First-principles data

Within GGA-PBEsol, interstitial Ni in β-Ga2O3 [C2/m] (charge +2, 2 unpaired electrons) is found to have a distance between Ni and its nearest O neighbour of 1.91 Å, a k_stretch(Ni–O) for the nearest O of 9.4 eV/Å², a d(Ni–O) for the 2nd–3rd nearest O atoms of 1.98 Å, a radial force constant k_r between Ni and each of the 2nd to 3rd closest neighbouring O atoms of 6.2 eV/Å², a Ni–O distance (4th to 5th nearest O atoms) of 2.09 Å and a radial spring constant between nickel and the 4th to 5th closest oxygen atoms of 2.6 eV/Å².